At the DFT-PBEsol level, orthorhombic AuCs4H3 in #69 (Fmmm order) shows a formation energy of -0.2 eV/atom.
According to rev-vdW-DF2, monoclinic ReSSe in #8 has a formation energy of -0.3 eV/atom.
According to PET-OMAD-S+D3(BJ) (machine-learned potential), monoclinic Zn3CdS3Se in #8 has a formation energy of -0.7 eV/atom.
According to HSE06+D3(BJ), ScTaS4 in P2/m has a formation energy of -1.6 eV/atom.
According to DFT-PBEsol, orthorhombic ZnHgMgS3 in #44 has a formation energy of -0.8 eV/atom.
At the MACE-MPA-0 (machine-learned potential) level, tetragonal Cu4ZrHf3 in #123 shows a formation energy of -0.1 eV/atom.
According to hybrid DFT (HSE06), tetragonal CaK2Br4 in #139 has a formation energy of -2.0 eV/atom.
At the r²SCAN+rVV10 level, monoclinic Ni5V in #12 (remark: doubtful: it includes the strain energy of another functional's geometry) shows a formation energy of -0.1 eV/atom.
At the PET-MAD-S 1.6 (machine-learned potential) level, Ti4GaSn in P-6m2 shows a formation energy of -0.4 eV/atom.
According to DFT-PBEsol, tetragonal Mg4SrGe3 in #123 has a formation energy of -0.4 eV/atom.
According to AM05, monoclinic CaSrO4 in #5 has a formation energy of -2.1 eV/atom.
According to MACE-MPA-0 (machine-learned potential), cubic GaNi2S4 in #227 has a formation energy of -0.4 eV/atom.